Computed values

compound & symmetry & method & mean distance from the As site to its 8 nearest neighbours [Å] \\
\hline
SnAsSe₂ & P2₁/m, #11 & GGA-PBEsol & 2.981 \\